DFT results

According to r2SCAN meta-GGA, Ca2La2Ag2SeS5 in #8 has a mean first-shell distance ⟨R⟩ for the Ca site of 3.024 Å.